Calculated properties

tin(IV) selenite (#205) was studied in r2SCAN meta-GGA, where its average on-site IFC (Sn) equals 430 N/m, its average on-site IFC (Se) equals 537 N/m and its average on-site IFC (O) equals 251 N/m.

lanthanum oxytelluride (#139) was studied in r2SCAN meta-GGA, where its average on-site IFC (La) equals 176 N/m, its average on-site IFC (O) equals 132 N/m and its average on-site IFC (Te) equals 56 N/m.

Within r2SCAN meta-GGA, SrTi2O5 (C2) is found to have an average on-site IFC (Sr) of 91 N/m, an average on-site IFC (Ti) of 398 N/m and an average on-site IFC (O) of 208 N/m.

Within r2SCAN+rVV10, indium monosulfide (#160) is found to have an average on-site IFC (In) of 67 N/m and an average on-site IFC (S) of 87 N/m.

RbCuHfSe$_{2}$S (#63) was studied in r2SCAN meta-GGA, where its average on-site IFC (Rb) equals 31 N/m, its average on-site IFC (Cu) equals 73 N/m, its average on-site IFC (Hf) equals 131 N/m, its average on-site IFC (Se) equals 116 N/m and its average on-site IFC (S) equals 126 N/m.

PdSe6Br2 (P-1) was studied in r2SCAN+rVV10, where its average on-site IFC (Pd) equals 179 N/m, its average on-site IFC (Se) equals 130 N/m and its average on-site IFC (Br) equals 63 N/m.

AgNb$_{2}$F$_{12}$ (#2) was studied in r2SCAN+rVV10, where its average on-site IFC (Ag) equals 214 N/m, its average on-site IFC (Nb) equals 691 N/m and its average on-site IFC (F) equals 155 N/m.

Within r2SCAN+rVV10, BaMgSnSb2 (barium magnesium tin antimonide) (Cmc2_1, No. 36) is found to have an average on-site IFC (Ba) of 51 N/m, an average on-site IFC (Mg) of 64 N/m, an average on-site IFC (Sn) of 56 N/m and an average on-site IFC (Sb) of 76 N/m.